Simulation summary

formula  space group  experiment  theory  result
CrGeS<sub>3</sub>  R-3  -  r2SCAN+SOC  MAE density 0.016 MJ/m³; magnetic anisotropy ΔE 0.0094 meV per magnetic atom
SiO<sub>2</sub>  Ama2  SiO2 (amorphous, fused silica): band gap 9.0 eV (298 K)  hybrid DFT (HSE06)  calculated electronic band gap 7.56 eV